DFT results

Ca2YSe3 in P-3m1, on the lattice of Ca2YS3
functional: HISS
incompressibility: 102 GPa

MgHg2ZnTe4 in P-4m2
functional: PET-MAD-S 1.6+D3(BJ) (machine-learned potential)
incompressibility: 43 GPa

MgHg2S3 in Cm, Cm order
functional: PET-OMAD-S (machine-learned potential)
incompressibility: 57 GPa

W3TaSi8 in Cmmm
functional: MACE-MPA-0 (machine-learned potential)
incompressibility: 274 GPa

BaCdZnBi2 in Cmc2_1
functional: MACE-MPA-0 (machine-learned potential)
incompressibility: 32 GPa

MgNi2Al in Fm-3m
functional: MACE-MPA-0 (machine-learned potential)
incompressibility: 124 GPa

NbW3Se7Te in P3m1
functional: r2SCAN+D3(BJ)
incompressibility: 48 GPa

Mg4STe3 in P3m1
functional: r2SCAN
incompressibility: 41 GPa